PBE+D2 gives a (100)-oriented surface of MgInAl₂Si₂ (space group Pmn2₁, #31) (slab thickness = 7.9 Å) a density of states within about 0.2 eV of the Fermi energy of 0.420 states/eV per atom.
DFT (PBE) gives a (010)-oriented surface of MnFeCo₂ (space group Immm, #71) (slab thickness = 6.1 Å) a net magnetization of 2.41 μ_B/atom.
PBE0@PBE predicts that the (010) surface of In3AlGaAs5 (space group Cm) (8.4 Å film) has an E_vac − E_CBM of 3.46 eV.
WC gives the (010) surface of CdHgZnTe3 (space group Imm2) (6.7 Å film) a calculated direct gap Eg,dir of 1.487 eV.
DFT (PBE) gives In substituting for Mn in L12 MnPt3 (space group Pm-3m) (1 in 8) an a of 3.942 Å, an average bond length at the dopant site (12 nearest neighbors) of 2.835 Å and a per-atom volume change ΔV/V0 of 1.209 %.
DFT (PBE) gives a (110)-oriented surface of Fe₂Co (space group Cmme, #67) (slab thickness = 4.6 Å) a mean nearest-neighbor separation of 2.409 Å, a distance between the top and bottom atomic planes of the slab of 3.450 Å and a minimum distance between any two atoms of 2.392 Å.
r2SCAN+D3(BJ) predicts that a (100)-oriented surface of TiRuO₄ (space group Cmmm, #65) (slab thickness = 6.5 Å) (remark: doubtful: the gap is so narrow that the bands may be crossed or inverted) has a calculated band gap of 0.11 eV.
DFT (PBEsol) gives a (001)-oriented surface of Ta₂NbC₃ (space group I4/mmm, #139) (slab thickness = 6.7 Å) a surface formation energy of 1.75 J m⁻².
DFT (PBE) predicts that ordered Sc₀.₈In₀.₂N (space group I4/mmm, #139) has an elastic constant C33 of 325.4 GPa, an elastic constant C44 of 144.2 GPa, a polycrystalline Poisson's ratio ν (Hill average) of 0.214, a longitudinal sound velocity vl (polycrystalline) of 8.467 km/s, a transverse wave speed cT in a polycrystalline solid of 5.110 km/s and an elastic Debye temperature θD of 738.5 K.
MACE-MPA-0 (machine-learned potential) predicts that the neutral bismuth vacancy (next to 3 Se and 3 Te) in a sheet of GeBi₂Se₂Te₂ (28-atom host supercell, chemical potentials taken from the elemental phases) has an E_form of 1.06 eV.
DFT (PBEsol) predicts that a (111)-oriented surface of TaRu₃ (space group Pm-3m, #221) (slab thickness = 4.5 Å) has a surface formation energy of 2.60 J m⁻².
HSEsol predicts that a neutral magnesium-on-mercury antisite in ordered Mg₀.₅Hg₀.₅S (space group R3m, #160) (28-atom supercell) has a calculated maximum gap around the Fermi energy of 1.915 eV and a calculated E_gap (HOMO-LUMO) of 1.915 eV.
DFT (PBEsol) gives a (11-20) film of AlCu (about 10 Å thick, with In for the outermost Al) a vacuum work function of 4.21 eV.
DFT (PBE) predicts that the (0001) surface of corundum-type In2O3 (space group R-3c) (4.9 Å film) has an E_vac − E_CBM of 4.48 eV. When In2O3 (Ia-3) is measured, the electron affinity is 4.5 eV.
DFT (PBE) predicts that ordered In₀.₆Ga₀.₄P₀.₄As₀.₆ (space group R3m, #160) has an atomic volume of 26.0 Å^3/atom.
HSE06@PBE predicts that a (10-10)-oriented surface of ordered Si₀.₅Ge₀.₅ (space group P6₃mc, #186) (13.6 Å film with H-terminated surfaces) has an ionization energy of 4.66 eV.
HSE06 hybrid DFT predicts that a (11-20)-oriented surface of Al₂O₃ (space group R3m, #160) (slab thickness = 4.5 Å) has an E_vac − E_CBM of 2.88 eV. Experiment gives Al2O3 (amorphous) an electron affinity of 3 eV.
DFT (PBE) gives a (001)-oriented surface of K₃Cl₂Br (space group Immm, #71) (slab thickness = 20.7 Å) an ionization energy of 5.63 eV.
mBJ predicts that a germanium-for-gallium substitution (site 2 of 3) in ordered Ga₁.₅Al₀.₅O₃ (space group R3, #146) (dopant: Ge, 16.7%) has a total magnetization of the cell of 1 μB and a maximum site-projected spin moment of 0.466 μB.
HSE06 hybrid DFT predicts that ThTi₂O₆ (space group C2/c, #15) has a calculated maximum gap around the Fermi energy of 4.856 eV and a calculated E_gap (HOMO-LUMO) of 4.856 eV.
PET-OMat-S (machine-learned potential) predicts that a neutral Ag vacancy in AgSe (space group F-43m) (32-atom cell, Ag-rich) has an E_form of 1.30 eV.
PET-OMat-S (machine-learned potential) predicts that WCoIr (space group Imma, #74) (remark: doubtful: the cell and its end members may not have kept one structure) has an energy relative to the composition-weighted average of WCo₂ and WIr₂ in their Fd-3m forms of -112.0 meV per atom.
MACE-MPA-0 (machine-learned potential) gives a neutral native lead interstitial in rosiaite (PbSb₂O₆) (27-atom host supercell, chemical potentials taken from the elemental phases) an E_form of 2.60 eV.
r2SCAN meta-GGA predicts that Hf₂TiCN₂ (space group P3m1, #156) has an a of 3.174 Å and a unit-cell parameter c of 7.695 Å.